DFT results

Q: What does ωB97M-V//ωB97X-D3(BJ) give for the gas-phase reaction HCl + Si(O)(OSiH3)2 → SiCl(OH)(OSiH3)2 (second reactant: a molecular model of a silanone, which is an Si=O; surface modeled: silica) (remark: not checked against measurements)?
A: The reaction enthalpy at 298 K is -284.2 kJ/mol, the Gibbs energy of reaction at 100 °C and 1 bar is -235.7 kJ/mol, the Gibbs energy of reaction at 200 °C and 1 bar is -222.6 kJ/mol, the Gibbs energy of reaction at 300 °C and 1 bar is -209.5 kJ/mol and the Gibbs energy of reaction at 400 °C and 1 bar is -196.6 kJ/mol.

Q: What does CCSD(T)//ωB97X-D3(BJ) give for the gas-phase proton-transfer reaction SiHCl3 + (CH3)2NNH2 → SiHCl2NHN(CH3)2 + HCl?
A: The reaction enthalpy at 298 K is 11.8 kJ/mol.

Q: What does PBE0-D3(BJ) give for the gas-phase reaction Pt(MeCp)Me3 + SiH4 → Pt(MeCp)HMe2 + SiH3Me (remark: not checked against measurements)?
A: The reaction enthalpy at 298 K is -57.0 kJ/mol and the reaction entropy at 298 K and 1 bar is 16 J/(mol K).

Task: estimate the PBE0-D3(BJ)//ωB97X-D3(BJ) result for the gas-phase abstraction Pt(acac)2 + H → Pt(CH3C(O)CHC(CH2)O)(acac) + H2 (acac: acetylacetonate) (remark: the same calculation in ωB97M-V missed its lab check on transition metals' reaction enthalpies).
Answer: reaction enthalpy at 298 K -37.0 kJ/mol

Task: estimate the ωB97M-V//ωB97X-D3(BJ) result for the oxidative-addition channel of the gas-phase Ir(acac)(CO)$_{2}$ + NH$_{3}$ reaction leading to IrH(acac)(NH$_{2}$)(CO)$_{2}$ (acac: acetylacetonate) (remark: this method missed its lab check on transition metals' reaction enthalpies; the path may end in a higher isomer of the product).
Answer: reaction enthalpy at 298 K 88.6 kJ/mol, Gibbs energy of reaction at 100 °C and 1 bar 142.4 kJ/mol, Gibbs energy of reaction at 200 °C and 1 bar 156.9 kJ/mol, Gibbs energy of reaction at 300 °C and 1 bar 171.3 kJ/mol and Gibbs energy of reaction at 400 °C and 1 bar 185.4 kJ/mol

Task: estimate the r2SCAN-D4//PBE0-D3(BJ) result for the gas-phase reaction Al(MeCp)Cl2 → AlHCl2 + cyclo[C(CH2)CHCHCHCH] (remark: not checked against measurements).
Answer: reaction enthalpy at 298 K 211.3 kJ/mol

Q: What does r2SCAN-D4//PBE0-D3(BJ) give for the gas-phase reaction Ge(OiPr)4 → Ge(OH)(OiPr)3 + propene (remark: not checked against measurements)?
A: The reaction enthalpy at 298 K is 67.1 kJ/mol.

Q: What does r2SCAN+rVV10//PBE0-D3(BJ) give for the gas-phase reaction RhF4 → RhF3 + F (remark: not checked against measurements)?
A: The reaction enthalpy at 298 K is 333.5 kJ/mol.